First-principles data

r²SCAN predicts that intermetallic CoAl (space group Pm-3m, no. 221) (under uniaxial tension along [221], all other stress components relaxed) (remark: this method missed its lab check; run without spin, though a magnetic state lies lower at the highest stress; in r2SCAN an instability sets in before the peak) has an ideal tensile strength (first peak of the true stress) of 34.5 GPa and a ratio of the ideal strength to the Young's modulus of 0.093.

r²SCAN predicts that FeAl (space group Pm-3m) (in tension along [100], other stresses relaxed) (remark: this method missed its lab check; a lower, probably false magnetic state was set aside; run without spin, though a magnetic state lies lower at the highest stress; in r2SCAN an instability sets in before the peak) has an ideal tensile strength (first peak of the true stress) of 23.2 GPa and a ratio of the ideal strength to the Young's modulus of 0.115.

r²SCAN gives barium zirconium oxide (BaZrO3) (space group Pm-3m, no. 221) (cubic perovskite, uniaxial tensile stress along [100], all other stress components zero) (remark: this method missed its lab check; in r2SCAN an instability sets in before the peak) an ideal tensile strength (first peak of the true stress) of 21.9 GPa and a ratio of the ideal strength to the Young's modulus of 0.077.

r²SCAN gives zirconium oxide (ZrO2) (space group P4_2/nmc, no. 137) (tetragonal phase, pulled along [100] with every other stress component zero) (remark: this method missed its lab check; the functionals may not fail in the same way; in r2SCAN an instability sets in before the peak) an ideal tensile strength (first peak of the true stress) of 28.0 GPa and a ratio of the ideal strength to the Young's modulus of 0.119.

PBEsol gives GeTe (space group R3m) (polar rhombohedral structure, in tension along [2-1-13], other stresses relaxed) (remark: the same calculation in r2SCAN missed its lab check; the functionals may not fail in the same way) an ideal tensile strength (first peak of the true stress) of 3.22 GPa.

r²SCAN predicts that an ordered alloy with Sc substituting for 1 of 16 Cu atoms in Cu (space group Fm-3m, no. 225) (neutral Cu15Sc cell of space group Im-3m, uniaxial tension along [110], other stress components relaxed) (remark: not checked against measurements; earlier instabilities weren't tested) has an ideal tensile strength (first peak of the true stress) of 4.01 GPa, an engineering tensile strain at the peak stress of 6.2 % and a change in the ideal tensile strength from the pure host's of -26.1 %.

RPBE gives TiO2 (space group I41/amd) (anatase structure, in tension along [001], other stresses relaxed) (remark: the same calculation in r2SCAN missed its lab check; in r2SCAN an instability sets in before the peak) an ideal tensile strength (first peak of the true stress) of 13.5 GPa.

PBEsol gives Si3N4 (space group P31c, no. 159) (α-Si3N4 prototype, [2-1-10] tension, other five stress components relaxed) (remark: the same calculation in r2SCAN missed its lab check) an ideal tensile strength (first peak of the true stress) of 47.3 GPa.

PBEsol gives aluminum phosphide (AlP) (space group F-43m, no. 216) (under uniaxial tension along [111], all other stress components relaxed) (remark: the same calculation in r2SCAN missed its lab check) an ideal tensile strength (first peak of the true stress) of 17.7 GPa.

r²SCAN predicts that interstitial B at the Σ9 (221)[1-10] symmetric tilt grain boundary in CsCl-type NiAl (one B atom per 0.25 nm² of GB area, tension normal to the GB at 0 K, lateral lattice parameters fixed, 56-site bicrystal, minimum width 4.0 Å, GB spacing 14 Å) (remark: not checked against measurements; a lower structure of the boundary may exist; a rearranged structure's, as it gave way in part first, so it may depend much on the loading steps; usually a few % past an instability) has an ideal tensile strength (the highest normal stress) of 18.6 GPa.

PBEsol predicts that intermetallic ZrAl3 (space group I4/mmm, no. 139) (DO₂₃, stretched along [110] with transverse and shear stresses relaxed) (remark: the same calculation in r2SCAN missed its lab check) has an ideal tensile strength (first peak of the true stress) of 17.5 GPa.

RPBE predicts that an ordered alloy with O substituting for 1 of 8 N atoms in aluminum nitride (AlN) (space group P6_3mc, no. 186) (wurtzite, neutral Al8N7O model in P1, uniaxial tension in the [0001] direction, lateral stresses fully relaxed) (remark: not checked against measurements; may be of another magnetic state; the cell distorts with no load, and only one orientation of that was followed; a metastable form, as the cell has a lower one with no load; earlier instabilities weren't tested; the crystal gives way abruptly) has an ideal tensile strength (first peak of the true stress) of 23.5 GPa and an engineering tensile strain at the peak stress of 9.1 %.